DFT results

Compound	Case	Theory	Remark	Result
gaseous LaCp3(NHMe2)	-	PBE0-D3(BJ)	-	closest La-C separation between the central atom and its ligands 2.813 Å; max. La-C bond length (central atom to ligand) 2.884 Å; R(La-N), central atom-ligand 2.749 Å; IAO atomic charge at the La center 1.08 e; central-atom La charge from Bader charge analysis 1.89 e
gaseous LaCp2(hmds)	hmds: bis(trimethylsilyl)amido	PBE0-D3(BJ)	-	closest La-C separation between the central atom and its ligands 2.819 Å; max. La-C bond length (central atom to ligand) 2.834 Å; R(La-N), central atom-ligand 2.336 Å; IAO atomic charge at the La center 1.15 e; central-atom La charge from Bader charge analysis 1.95 e
gaseous LaCp3(PH3)	-	PBE0-D3(BJ)	-	closest La-C separation between the central atom and its ligands 2.811 Å; max. La-C bond length (central atom to ligand) 2.853 Å; R(La-P), central atom-ligand 3.077 Å; IAO atomic charge at the La center 0.98 e; central-atom La charge from Bader charge analysis 1.84 e
gaseous LaCp3(NMe3)	-	PBE0-D3(BJ)	-	closest La-C separation between the central atom and its ligands 2.817 Å; max. La-C bond length (central atom to ligand) 2.878 Å; R(La-N), central atom-ligand 2.830 Å; IAO atomic charge at the La center 1.09 e; central-atom La charge from Bader charge analysis 1.89 e
gaseous LaCp2⁻	singlet, anion of: bis(cyclopentadienyl)lanthanum	ωB97X-D3(BJ)	a ground state's spin is unsure	shortest center-to-ligand La-C distance 2.764 Å; longest La–C distance from the central atom to a ligand 2.836 Å; centroid–La–centroid angle of the Cp rings 125 °